Computed values

We ran LDA on orthorhombic intermetallic W₆CoPtNi₄ in Amm2, No. 38 (under biaxial strain of -1.5% in the (100) plane) and found that its density of states within about 0.4 eV of the Fermi level is 0.788 states/eV per atom.
When Ru3Rh4Co in Amm2 is calculated with PBEsol, the net magnetic moment is 0.00 μB/atom.
When monoclinic MgCd₂Zn₂O₅ (magnesium cadmium zinc oxide) in Cm, No. 8 is calculated with HSE06, the formation energy is -1.54 eV/atom.
We ran HSE06 on MgCu2Zn6 in C2/m and found that its calculated band gap is 0.00 eV.